## Zr2Ti2C3 (C2/m)
PET-OMAD-S (machine-learned potential) results
volume: 13.1 Å³/atom

## InScN2 (P-6m2)
SevenNet-l3i5 (machine-learned potential) results
volume: 14.3 Å³/atom